Computed values

According to r2SCAN, Ti₄CN₃ (Cmmm) (+1% (001) biaxial strain) has a longest distance from Ti to its first shell of neighbours of 2.182 Å and a strain normal to the (001) plane of -0.529 %.
At the optB88-vdW level, ordered MoS₁.₇₅Se₀.₂₅ (P3m1) (at a pressure of 1 GPa) shows a mean electron effective mass of 0.63 m_e.